Calculated properties

CuNSc2 (space group R-3m) was studied in DFT-r2SCAN, where its cell volume per atom equals 14.8 Å3/atom.
Within DFT-r2SCAN, B2Ru2Zn (space group Cmmm) is found to have a cell volume per atom of 10.5 Å3/atom.